First-principles data

Ca3ZrSi2O9 [P21/c] was studied in LDA, where its ε$_s$ equals 12.4. Experiment gives it a static permittivity of 10.6 (ceramic, at microwave frequency).
Within vdW-DF-cx, L12 FePd3 [Pm-3m] is found to have an a of 3.837 angstrom. Measurements on it find a = 3.848 Å (L1_2).